According to WC, LiCuTi4S8 in F-43m (+1% uniaxial strain along [111]) (remark: doubtful) has an average DOS within approximately ±0.4 eV of the Fermi level of 0.488 states/eV per atom.
According to LDA, tetragonal Rb2BaZnF6 in P4/mmm has a bulk modulus B_0 of 55 GPa.
At the PET-MAD-S 1.6 (machine-learned potential) level, trigonal NbMoN2 in P-3m1 ((0001) biaxial strain, ε = +1.5%) shows a volume of 10.6 Å^3/atom.
At the r2SCAN+rVV10 level, orthorhombic HfGeTe4 in Cmc21 shows a harmonic average of the effective mass of holes over crystal directions of 0.372 m_0.